| formula | space group | system | theory | remark | result |
|---|---|---|---|---|---|
| nickel monotelluride (NiTe) | R3m | isolated sheet, number of layers: 2 | r2SCAN+rVV10+SOC | - | work function 4.74 eV |
| FeIr2Zn | P4/mmm | In substituting for Zn, 1 in 8 | r2SCAN meta-GGA | doubtful: it includes the strain energy of another functional's geometry | substitution energy 0.30 eV |